DFT results

| formula | space group | system | functional | remark | binding energy of one added He atom [eV] | volume that one added He atom takes up [Å³] |
|---|---|---|---|---|---|---|
| Na2SiO3 | Cmc21 | interstitial He | r2SCAN | in a cell of 24 atoms | -0.58 | 3.9 |